Simulation summary

- Al$_{8}$As$_{7}$Bi (space group Pmm2, no. 25), Al-site Ga (GaAl) (site 4 of 6), 1 in 16: PBE+D3(BJ) (remark: doubtful: it includes the strain energy of another functional's geometry) substitution energy 0.25 eV
- (110)-oriented ordered Ge$_{0.5}$Si$_{0.5}$O$_{2}$ surface (space group C222$_{1}$, no. 20), 10.0 Å film: PBE0@PBE electron affinity 3.29 eV
- ordered GaSe$_{0.5}$S$_{0.5}$ (space group R3m, no. 160), nanosheet, 1 layer: PBEsol+D3(BJ) (remark: doubtful) electron affinity 3.80 eV
- SnSi$_{2}$ (tin silicide) (space group C2/m, no. 12), neutral Sn-on-Si antisite defect (SnSi) (next to 3 Si and 1 Sn), 36-atom cell: DFT-PBE mean outward shift of the defect site's first shell of neighbours 0.174 Å, largest shift of a host atom 0.181 Å